DFT results

formula & system & theory & remark & result \\
\hline
3-layer MoS2 with AbA CaC AcA stacking & stacking sequence read from the bottom up, capital letters denote anions & r²SCAN+rVV10 & - & Δz between the facing atomic planes of layers 1 and 2 (bottom layer = 1) 3.101 Å; Δz between the facing atomic planes of layers 2 and 3 (bottom layer = 1) 3.120 Å \\
5-layer stack of BN in Ab Bc Ab Ba Ab stacking & stacking sequence read from the bottom up, capital letters denote anions & optB86b-vdW & not checked against measurements & Δz between the facing atomic planes of layers 1 and 2 (bottom layer = 1) 3.258 Å; Δz between the facing atomic planes of layers 2 and 3 (bottom layer = 1) 3.246 Å; Δz between the facing atomic planes of layers 3 and 4 (bottom layer = 1) 3.259 Å; Δz between the facing atomic planes of layers 4 and 5 (bottom layer = 1) 3.270 Å \\
a 5-layer stack of WSe2 in AbA CaC AcA BaB AbA stacking & sites lettered from the bottom, anions in capitals & r²SCAN+rVV10 & - & Δz between the facing atomic planes of layers 1 and 2 (bottom layer = 1) 3.281 Å; Δz between the facing atomic planes of layers 2 and 3 (bottom layer = 1) 3.259 Å; Δz between the facing atomic planes of layers 3 and 4 (bottom layer = 1) 3.273 Å; Δz between the facing atomic planes of layers 4 and 5 (bottom layer = 1) 3.267 Å \\
5-layer stack of WS2 in AbA BcB AbA BaB CbC stacking & stacking sequence read from the bottom up, capital letters denote anions & optB86b-vdW & not checked against measurements & Δz between the facing atomic planes of layers 1 and 2 (bottom layer = 1) 3.067 Å; Δz between the facing atomic planes of layers 2 and 3 (bottom layer = 1) 3.066 Å; Δz between the facing atomic planes of layers 3 and 4 (bottom layer = 1) 3.074 Å; Δz between the facing atomic planes of layers 4 and 5 (bottom layer = 1) 3.067 Å \\